DFT results

HSE06 on r2SCAN geometries (VASP) run on Ge (Fd-3m), Si on Ge's site at the intrinsic stacking fault on (111), charge 0 (remark: not checked against measurements) finished: segregation energy (on the site nearest the fault plane, negative if bound) = 0.003 eV, segregation energy (on the lowest site near the fault, negative if bound) = -0.004 eV
r2SCAN (VASP) run on Si (Fd-3m), Ti on Si's site at the extrinsic stacking fault on (111), charge 0 (remark: not checked against measurements) finished: segregation energy (on the site nearest the fault plane, negative if bound) = -0.034 eV, segregation energy (on the lowest site near the fault, negative if bound) = -0.040 eV, change in the fault energy per 1% of sites (estimated for a dilute random solution) = -0.8 mJ/m²